cubic copper (Cu) (Fm-3m, cubic), silicon impurity atom on the (111) facet, unreconstructed, with the A step (close-packed, with a square microfacet), on the vicinal (557) surface with terraces 12.4 Å wide, one Si per 7.6 Å of step, with Si in place of a top-layer Cu atom in the terrace's middle by PBEsol (remark: converged only to about 0.04 eV) => WF shift vs. the pristine surface 0.03 eV